First-principles data

Compound, Symmetry, Theory, Remark, Electron band mass [m_0], measured
rutile TiO2, P42/mnm, GGA-PBE, doubtful, 0.87, "TiO2 (anatase, I41/amd): electron mass = 1 m_e (single crystal)"